| Compound | Symmetry | Case | Method | Remark | Result |
|---|---|---|---|---|---|
| Cs2H6TeO6Cl2 | P21/c | electrons | r2SCAN + spin-orbit coupling | - | Seebeck coefficient at 600 K (doping 1e+18 per cm³) -566 μV/K; Seebeck coefficient at 600 K (doping 1e+19 per cm³) -369 μV/K; Seebeck coefficient at 600 K (doping 1e+20 per cm³) -181 μV/K; Seebeck coefficient at 600 K (doping 1e+21 per cm³) -34 μV/K |
| SrY$_{2}$S$_{4}$ | Pnma, No. 62 | electrons in the conduction band | r2SCAN + spin-orbit coupling | - | Seebeck coefficient at 600 K (doping 1e+18 per cm³) -527 μV/K; Seebeck coefficient at 600 K (doping 1e+19 per cm³) -331 μV/K; Seebeck coefficient at 600 K (doping 1e+20 per cm³) -150 μV/K; Seebeck coefficient at 600 K (doping 1e+21 per cm³) -46 μV/K |
| Sr$_{2}$CaMgSe$_{4}$ | P2/m, No. 10 | electrons in the conduction band | r2SCAN + spin-orbit coupling | - | Seebeck coefficient at 600 K (doping 1e+18 per cm³) -575 μV/K; Seebeck coefficient at 600 K (doping 1e+19 per cm³) -378 μV/K; Seebeck coefficient at 600 K (doping 1e+20 per cm³) -195 μV/K; Seebeck coefficient at 600 K (doping 1e+21 per cm³) -65 μV/K |
| Ba$_{3}$Ga$_{3}$TaSi$_{2}$O$_{14}$ (BTGS) | P321, No. 150 | electrons in the conduction band | HSE06 + spin-orbit coupling | - | Seebeck coefficient at 600 K (doping 1e+18 per cm³) -549 μV/K; Seebeck coefficient at 600 K (doping 1e+19 per cm³) -353 μV/K; Seebeck coefficient at 600 K (doping 1e+20 per cm³) -176 μV/K; Seebeck coefficient at 600 K (doping 1e+21 per cm³) -62 μV/K |
| alpha-strontium orthophosphate | R$\bar{3}$m, No. 166 | holes | r2SCAN + spin-orbit coupling | - | Seebeck coefficient at 600 K (doping 1e+18 per cm³) 786 μV/K; Seebeck coefficient at 600 K (doping 1e+19 per cm³) 587 μV/K; Seebeck coefficient at 600 K (doping 1e+20 per cm³) 390 μV/K; Seebeck coefficient at 600 K (doping 1e+21 per cm³) 198 μV/K |
| Al$_{2}$(CN$_{2}$)$_{3}$ | R$\bar{3}$c, No. 167 | electrons in the conduction band | r2SCAN + spin-orbit coupling | - | Seebeck coefficient at 600 K (doping 1e+18 per cm³) -590 μV/K; Seebeck coefficient at 600 K (doping 1e+19 per cm³) -393 μV/K; Seebeck coefficient at 600 K (doping 1e+20 per cm³) -205 μV/K; Seebeck coefficient at 600 K (doping 1e+21 per cm³) -76 μV/K |
| ordered In$_{0.25}$Al$_{0.75}$Te | P6$_{3}$mc, No. 186 | electrons in the conduction band | r2SCAN + spin-orbit coupling | The undoped crystal's own electrons and holes change the coefficient by 10 μV/K or more up to 10¹⁸ per cm³ at 900 K, and the second set's often at heavier doping and lower temperature too. Those values hang on the gap, and on giving electrons and holes the same relaxation time. r2SCAN usually makes a gap too narrow. HSE06 gives these bands a gap of 1.27 eV | Seebeck coefficient at 600 K (doping 1e+18 per cm³) -637 μV/K; Seebeck coefficient at 600 K (doping 1e+19 per cm³) -440 μV/K; Seebeck coefficient at 600 K (doping 1e+20 per cm³) -249 μV/K; Seebeck coefficient at 600 K (doping 1e+21 per cm³) -96 μV/K |
| TlC$_{3}$H$_{2}$Se | P$\bar{1}$, No. 2 | electrons in the conduction band | HSE06 + spin-orbit coupling | - | Seebeck coefficient at 600 K (doping 1e+18 per cm³) -589 μV/K; Seebeck coefficient at 600 K (doping 1e+19 per cm³) -394 μV/K; Seebeck coefficient at 600 K (doping 1e+20 per cm³) -222 μV/K; Seebeck coefficient at 600 K (doping 1e+21 per cm³) -97 μV/K |
| ScGaF6 | Fm-3m | electrons | HSE06 + spin-orbit coupling | The electrons are so heavy that they may hop rather than move in bands, which the calculation assumes | Seebeck coefficient at 600 K (doping 1e+18 per cm³) -958 μV/K; Seebeck coefficient at 600 K (doping 1e+19 per cm³) -761 μV/K; Seebeck coefficient at 600 K (doping 1e+20 per cm³) -563 μV/K; Seebeck coefficient at 600 K (doping 1e+21 per cm³) -366 μV/K |
| GaGeSe | R$\bar{3}$m, No. 166 | holes | r2SCAN + spin-orbit coupling | The undoped crystal's own electrons and holes change the coefficient by 10 μV/K or more up to 10¹⁸ per cm³ at 900 K, and the second set's often at heavier doping and lower temperature too. Those values hang on the gap, and on giving electrons and holes the same relaxation time. r2SCAN usually makes a gap too narrow. HSE06 gives these bands a gap of 0.98 eV | Seebeck coefficient at 600 K (doping 1e+18 per cm³) 526 μV/K; Seebeck coefficient at 600 K (doping 1e+19 per cm³) 333 μV/K; Seebeck coefficient at 600 K (doping 1e+20 per cm³) 160 μV/K; Seebeck coefficient at 600 K (doping 1e+21 per cm³) 57 μV/K |
| Ca$_{2}$ZnWN$_{4}$ | Pmn2$_{1}$, No. 31 | electrons in the conduction band | r2SCAN + spin-orbit coupling | - | Seebeck coefficient at 600 K (doping 1e+18 per cm³) -682 μV/K; Seebeck coefficient at 600 K (doping 1e+19 per cm³) -484 μV/K; Seebeck coefficient at 600 K (doping 1e+20 per cm³) -285 μV/K; Seebeck coefficient at 600 K (doping 1e+21 per cm³) -96 μV/K |
| BaGe$_{2}$P$_{2}$ | P4$_{2}$mc, No. 105 | electrons in the conduction band | HSE06 + spin-orbit coupling | - | Seebeck coefficient at 600 K (doping 1e+18 per cm³) -590 μV/K; Seebeck coefficient at 600 K (doping 1e+19 per cm³) -393 μV/K; Seebeck coefficient at 600 K (doping 1e+20 per cm³) -207 μV/K; Seebeck coefficient at 600 K (doping 1e+21 per cm³) -59 μV/K |
| LaAuO | P4/nmm | holes | HSE06 + spin-orbit coupling | - | Seebeck coefficient at 600 K (doping 1e+18 per cm³) -143 μV/K; Seebeck coefficient at 600 K (doping 1e+19 per cm³) 197 μV/K; Seebeck coefficient at 600 K (doping 1e+20 per cm³) 208 μV/K; Seebeck coefficient at 600 K (doping 1e+21 per cm³) 112 μV/K |
| CuGeAsS | R3m, No. 160 | holes | r2SCAN + spin-orbit coupling | The undoped crystal's own electrons and holes change the coefficient by 10 μV/K or more up to 10²⁰ per cm³ at 300 K, up to 10²⁰ at 600 K and up to 10²¹ at 900 K, and the second set's often at heavier doping and lower temperature too. Those values, of which some even have their sign reversed, hang on the overlap, and on giving electrons and holes the same relaxation time. r2SCAN can close a real gap. HSE06 gives these bands a gap of 0.40 eV | Seebeck coefficient at 600 K (doping 1e+18 per cm³) -75 μV/K; Seebeck coefficient at 600 K (doping 1e+19 per cm³) -68 μV/K; Seebeck coefficient at 600 K (doping 1e+20 per cm³) 16 μV/K; Seebeck coefficient at 600 K (doping 1e+21 per cm³) 73 μV/K |
| KCd(CO$_{3}$)F | P$\bar{6}$c2, No. 188 | electrons in the conduction band | HSE06 + spin-orbit coupling | - | Seebeck coefficient at 600 K (doping 1e+18 per cm³) -507 μV/K; Seebeck coefficient at 600 K (doping 1e+19 per cm³) -311 μV/K; Seebeck coefficient at 600 K (doping 1e+20 per cm³) -135 μV/K |
| ordered HgTe$_{0.25}$Se$_{0.25}$S$_{0.5}$ | I$\bar{4}$2m, No. 121 | holes | r2SCAN + spin-orbit coupling | The undoped crystal's own electrons and holes change the coefficient by 10 μV/K or more up to 10¹⁹ per cm³ at 300 K, up to 10²⁰ at 600 K and up to 10²⁰ at 900 K, and the second set's often at heavier doping and lower temperature too. Those values, of which some even have their sign reversed, hang on the gap, and on giving electrons and holes the same relaxation time. r2SCAN usually makes a gap too narrow | Seebeck coefficient at 600 K (doping 1e+18 per cm³) -44 μV/K; Seebeck coefficient at 600 K (doping 1e+19 per cm³) 8 μV/K; Seebeck coefficient at 600 K (doping 1e+20 per cm³) 182 μV/K; Seebeck coefficient at 600 K (doping 1e+21 per cm³) 93 μV/K |
| Ag$_{2}$PdP$_{2}$O$_{7}$ | C2/c, No. 15 | electrons in the conduction band | r2SCAN + spin-orbit coupling | - | Seebeck coefficient at 600 K (doping 1e+18 per cm³) -719 μV/K; Seebeck coefficient at 600 K (doping 1e+19 per cm³) -520 μV/K; Seebeck coefficient at 600 K (doping 1e+20 per cm³) -322 μV/K; Seebeck coefficient at 600 K (doping 1e+21 per cm³) -128 μV/K |
| PdSnSe4 | C2/m | holes | r2SCAN + spin-orbit coupling | The undoped crystal's own electrons and holes change the coefficient by 10 μV/K or more up to 10¹⁹ per cm³ at 300 K, up to 10¹⁹ at 600 K and up to 10²⁰ at 900 K, and the second set's often at heavier doping and lower temperature too. Those values, of which some even have their sign reversed, hang on the gap, and on giving electrons and holes the same relaxation time. r2SCAN usually makes a gap too narrow. HSE06 gives these bands a gap of 0.32 eV | Seebeck coefficient at 600 K (doping 1e+18 per cm³) -13 μV/K; Seebeck coefficient at 600 K (doping 1e+19 per cm³) 32 μV/K; Seebeck coefficient at 600 K (doping 1e+20 per cm³) 103 μV/K |
| Bi3ScSe6 | P21/m | holes | HSE06 + spin-orbit coupling | - | Seebeck coefficient at 600 K (doping 1e+18 per cm³) 414 μV/K; Seebeck coefficient at 600 K (doping 1e+19 per cm³) 368 μV/K; Seebeck coefficient at 600 K (doping 1e+20 per cm³) 182 μV/K; Seebeck coefficient at 600 K (doping 1e+21 per cm³) 71 μV/K |
| BaCaGeO$_{4}$ | P2$_{1}$/m, No. 11 | holes | HSE06 + spin-orbit coupling | - | Seebeck coefficient at 600 K (doping 1e+18 per cm³) 750 μV/K; Seebeck coefficient at 600 K (doping 1e+19 per cm³) 552 μV/K; Seebeck coefficient at 600 K (doping 1e+20 per cm³) 353 μV/K; Seebeck coefficient at 600 K (doping 1e+21 per cm³) 148 μV/K |
| BiN$_{2}$F$_{5}$ | Immm, No. 71 | electrons in the conduction band | HSE06 + spin-orbit coupling | - | Seebeck coefficient at 600 K (doping 1e+18 per cm³) -648 μV/K; Seebeck coefficient at 600 K (doping 1e+19 per cm³) -450 μV/K; Seebeck coefficient at 600 K (doping 1e+20 per cm³) -258 μV/K; Seebeck coefficient at 600 K (doping 1e+21 per cm³) -102 μV/K |
| Tl4V2O7 | P-3m1 | holes | r2SCAN + spin-orbit coupling | - | Seebeck coefficient at 600 K (doping 1e+18 per cm³) 570 μV/K; Seebeck coefficient at 600 K (doping 1e+19 per cm³) 375 μV/K; Seebeck coefficient at 600 K (doping 1e+20 per cm³) 203 μV/K; Seebeck coefficient at 600 K (doping 1e+21 per cm³) 110 μV/K |
| BaNiN$_{3}$ | C2/m, No. 12 | holes | HSE06 + spin-orbit coupling | - | Seebeck coefficient at 600 K (doping 1e+18 per cm³) 747 μV/K; Seebeck coefficient at 600 K (doping 1e+19 per cm³) 548 μV/K; Seebeck coefficient at 600 K (doping 1e+20 per cm³) 351 μV/K; Seebeck coefficient at 600 K (doping 1e+21 per cm³) 160 μV/K |
| InTeBr | P21/c | holes | HSE06 + spin-orbit coupling | - | Seebeck coefficient at 600 K (doping 1e+18 per cm³) 562 μV/K; Seebeck coefficient at 600 K (doping 1e+19 per cm³) 366 μV/K; Seebeck coefficient at 600 K (doping 1e+20 per cm³) 186 μV/K; Seebeck coefficient at 600 K (doping 1e+21 per cm³) 71 μV/K |
| ordered Mg$_{0.5}$Hg$_{0.5}$O | R$\bar{3}$m, No. 166 | holes | HSE06 + spin-orbit coupling | - | Seebeck coefficient at 600 K (doping 1e+18 per cm³) 762 μV/K; Seebeck coefficient at 600 K (doping 1e+19 per cm³) 564 μV/K; Seebeck coefficient at 600 K (doping 1e+20 per cm³) 369 μV/K; Seebeck coefficient at 600 K (doping 1e+21 per cm³) 193 μV/K |
| B-vanadium(V) oxide | - | electrons in the conduction band | r2SCAN + spin-orbit coupling | - | Seebeck coefficient at 600 K (doping 1e+18 per cm³) -719 μV/K; Seebeck coefficient at 600 K (doping 1e+19 per cm³) -521 μV/K; Seebeck coefficient at 600 K (doping 1e+20 per cm³) -324 μV/K; Seebeck coefficient at 600 K (doping 1e+21 per cm³) -137 μV/K |
| C8H6Br2HgN4 | P21/c | electrons | r2SCAN + spin-orbit coupling | - | Seebeck coefficient at 600 K (doping 1e+18 per cm³) -715 μV/K; Seebeck coefficient at 600 K (doping 1e+19 per cm³) -516 μV/K; Seebeck coefficient at 600 K (doping 1e+20 per cm³) -317 μV/K; Seebeck coefficient at 600 K (doping 1e+21 per cm³) -110 μV/K |
| Ca$_{2}$BiF | P2$_{1}$/c, No. 14 | holes | r2SCAN + spin-orbit coupling | The undoped crystal's own electrons and holes change the coefficient by 10 μV/K or more up to 10¹⁸ per cm³ at 900 K, and the second set's often at heavier doping and lower temperature too. Those values hang on the gap, and on giving electrons and holes the same relaxation time. r2SCAN usually makes a gap too narrow | Seebeck coefficient at 600 K (doping 1e+18 per cm³) 528 μV/K; Seebeck coefficient at 600 K (doping 1e+19 per cm³) 332 μV/K; Seebeck coefficient at 600 K (doping 1e+20 per cm³) 152 μV/K; Seebeck coefficient at 600 K (doping 1e+21 per cm³) 59 μV/K |
| AgIn$_{5}$Se$_{4}$S$_{4}$ | P$\bar{4}$2m, No. 111 | holes | HSE06 + spin-orbit coupling | - | Seebeck coefficient at 600 K (doping 1e+18 per cm³) 719 μV/K; Seebeck coefficient at 600 K (doping 1e+19 per cm³) 520 μV/K; Seebeck coefficient at 600 K (doping 1e+20 per cm³) 322 μV/K; Seebeck coefficient at 600 K (doping 1e+21 per cm³) 127 μV/K |
| TmCuGe | P6$_{3}$/mmc, No. 194 | electrons in the conduction band | r2SCAN + spin-orbit coupling | The undoped crystal's own electrons and holes change the coefficient by 10 μV/K or more up to 10²¹ per cm³ at 300 K, up to 10²¹ at 600 K and up to 10²¹ at 900 K, and the second set's often at heavier doping and lower temperature too. Those values hang on the overlap, and on giving electrons and holes the same relaxation time. r2SCAN can close a real gap. In the DFT code and without spin-orbit coupling, HSE06 gives these bands no gap | Seebeck coefficient at 600 K (doping 1e+18 per cm³) -24 μV/K; Seebeck coefficient at 600 K (doping 1e+19 per cm³) -24 μV/K; Seebeck coefficient at 600 K (doping 1e+20 per cm³) -24 μV/K; Seebeck coefficient at 600 K (doping 1e+21 per cm³) -28 μV/K |
| Zn$_{4}$V$_{2}$O$_{9}$ | P2$_{1}$, No. 4 | holes | r2SCAN + spin-orbit coupling | - | Seebeck coefficient at 600 K (doping 1e+18 per cm³) 739 μV/K; Seebeck coefficient at 600 K (doping 1e+19 per cm³) 540 μV/K; Seebeck coefficient at 600 K (doping 1e+20 per cm³) 342 μV/K; Seebeck coefficient at 600 K (doping 1e+21 per cm³) 142 μV/K |
| Ca$_{4}$Bi$_{6}$O$_{13}$ | Amm2, No. 38 | holes | r2SCAN + spin-orbit coupling | - | Seebeck coefficient at 600 K (doping 1e+18 per cm³) 695 μV/K; Seebeck coefficient at 600 K (doping 1e+19 per cm³) 497 μV/K; Seebeck coefficient at 600 K (doping 1e+20 per cm³) 304 μV/K; Seebeck coefficient at 600 K (doping 1e+21 per cm³) 133 μV/K |